Calculated properties

With r2SCAN, we obtain for FeRhSe<sub>4</sub> (space group #14) a plasma frequency ω<sub>p</sub> of 1.30 eV, a square root of the mean-square Fermi velocity of 2.15 ×10⁵ m/s, a ρ<sub>0</sub> × λ of 67.8 ×10⁻¹⁶ Ω m², a smallest intraband plasma frequency of 1.13 eV, a maximum plasma frequency of 1.39 eV and a product of bulk resistivity and mean free path (ρ<sub>0λ</sub>) along the optimal axis of 58.9 ×10⁻¹⁶ Ω m². With r2SCAN, we obtain for ScMgRhAu (space group F-43m) a total DOS at the Fermi energy calculated with SOC of 0.60 per eV per atom. Calculations on Ni6OF11 (space group Amm2) with r2SCAN+U yield a separation of the two highest valence bands in the VBM spin channel of 0.35 eV. With r2SCAN, we obtain for ZrNi<sub>2</sub>Pt (space group #63) (remark: metallic, and in good metals electrons carry most of the heat) a ratio of bulk to shear moduli (K/G) of 2.54, a v<sub>l</sub> of 5.11 km s⁻¹, a transverse speed of sound of 2.60 km s⁻¹, a Debye velocity of 2.91 km s⁻¹, a Debye characteristic temperature of 359 K and a minimal lattice thermal conductivity (k<sub>min</sub>) of 0.98 W/(m·K). With r2SCAN+rVV10, we obtain for Ti2Te3 (space group P-31c) a total DOS at the Fermi energy calculated with SOC of 0.47 per eV per atom. With r2SCAN, we obtain for CaLa<sub>2</sub>MgNi (space group #123) an average Bader volume per Ca atom of 23.7 Å3, an average Bader volume per La atom of 35.8 Å3, an average Bader volume per Mg atom of 20.7 Å3 and an average Bader volume per Ni atom of 39.6 Å3. With r2SCAN+rVV10, we obtain for CrMo<sub>2</sub>Te<sub>6</sub> (space group #12) a Bader partial charge averaged over Cr sites of 0.93 e, a Bader partial charge averaged over Mo sites of 0.66 e and a Bader partial charge averaged over Te sites of -0.38 e. Calculations on BaAg<sub>2</sub>CuF<sub>6</sub> (space group #14) with r2SCAN yield a bulk modulus B<sub>0</sub> of 58 GPa. Calculations on Ni<sub>8</sub>Al<sub>2</sub>Sn (space group #12) with r2SCAN yield a spectral extent of optical hyperbolicity of 0.00 eV and a mean ε2 over 800–2500 nm (interband only, no Drude term) of 42. Calculations on Sc<sub>4</sub>Ti<sub>2</sub>In<sub>3</sub>N<sub>3</sub> (space group #15) with r2SCAN yield a plasma frequency ω<sub>p</sub> of 3.46 eV, a square root of the mean-square Fermi velocity of 4.38 ×10⁵ m/s, a ρ<sub>0</sub> × λ of 20.4 ×10⁻¹⁶ Ω m², a smallest intraband plasma frequency of 1.26 eV, a maximum plasma frequency of 4.16 eV and a product of bulk resistivity and mean free path (ρ<sub>0λ</sub>) along the optimal axis of 14.6 ×10⁻¹⁶ Ω m². With r2SCAN, we obtain for ScCoSn (space group #189) a cell volume per atom of 17.5 Å³ per atom. With r2SCAN+U, we obtain for Ac<sub>3</sub>FeO<sub>6</sub> (space group #36) a hole effective mass along b of 4.9 m_0, a hole mass parallel to the c-axis of 5.6 m_0 and an effective hole mass parallel to a of 17 m_0. Calculations on TaCoZn<sub>2</sub> (space group #99) with r2SCAN yield a cell volume per atom of 14.1 Å³ per atom. Calculations on Li<sub>2</sub>Ca<sub>3</sub>Br<sub>8</sub> (space group #64) with r2SCAN+rVV10 shifted to the HSE06 gap yield an absorption threshold for vertical transitions at α = 1 μm⁻¹ of 6.05 eV, a theoretical excess of the optical onset over the energy gap of 0.25 eV, an absorption threshold for vertical transitions at α = 10 μm⁻¹ of 6.51 eV, a linear absorption coefficient (direct transitions, 589 nm) of 0.00 per μm and an ideal solar cell efficiency η (thickness L = 0.5 μm, direct absorption) of 0.0 %. Calculations on LaScZn<sub>2</sub> (space group #225) with r2SCAN yield a m(La) of 0.06 Bohr magnetons and a m(Sc) of 0.16 Bohr magnetons. With r2SCAN+U, we obtain for CaMnO<sub>2</sub> (space group #59) a second-order elastic constant C<sub>44</sub> of 72.7 GPa, a second-order elastic constant C<sub>55</sub> of 45.0 GPa and a second-order elastic constant C<sub>66</sub> of 77.0 GPa. With r2SCAN, we obtain for η-Ti<sub>4</sub>Ni<sub>2</sub>N a Fermi-level density of states of 0.79 per eV per atom. With r2SCAN, we obtain for Fe<sub>2</sub>Rh<sub>6</sub>Pt (space group #12) a Fe 3d projected DOS at the Fermi level (states/eV per Fe atom) of 0.49, a Rh 4d projected DOS at the Fermi level (states/eV per Rh atom) of 1.01 and a Pt 5d projected DOS at the Fermi level (states/eV per Pt atom) of 0.68. With r2SCAN, we obtain for Ca<sub>5</sub>Pd<sub>4</sub>In (space group #123) a bulk modulus B<sub>0</sub> of 54 GPa. Calculations on Y<sub>3</sub>Co<sub>2</sub>Si<sub>7</sub> (space group #65) with r2SCAN yield an absorptive part of the interband relative permittivity at 0.5 eV of 48, an absorptive part of the interband relative permittivity at 0.75 eV of 32, an absorptive part of the interband relative permittivity at 1 eV of 21, an absorptive part of the interband relative permittivity at 1.25 eV of 21, an absorptive part of the interband relative permittivity at 1.5 eV of 20 and an absorptive part of the interband relative permittivity at 2 eV of 27. With r2SCAN+rVV10, we obtain for ZnIBr2 (space group P1) a hole effective mass at 22 degrees from the direction perpendicular to the bc plane of 1.4 m_0, an effective mass of holes in a direction inclined at 10° to [01−1] of 2.0 m_0 and an effective mass of holes in a direction inclined at 13° to [111] of 28 m_0. With r2SCAN, we obtain for CaCe(BO<sub>3</sub>)<sub>2</sub> (space group #148) a distance to the convex hull of 55 meV/atom, an E<sub>coh</sub> per atom of 6.66 eV per atom and a density of 4.01 g/cm³. With r2SCAN+rVV10, we obtain for CaLa<sub>4</sub>S<sub>5</sub> (space group #87) a volume-specific absorption cross-section σ<sub>abs</sub>/V of a small sphere in H₂O (400–700 nm) of 35 μm²/μm³ and a volume-specific absorption cross-section σ<sub>abs</sub>/V of a small sphere in H₂O (700–1350 nm) of 21 μm²/μm³. With r2SCAN, we obtain for Ba<sub>3</sub>MgGe<sub>2</sub>O<sub>8</sub> (space group #164) a closest Ge–O contact distance of 1.72 Å, a closest Mg–O contact distance of 2.13 Å and a closest Ba–O contact distance of 2.48 Å.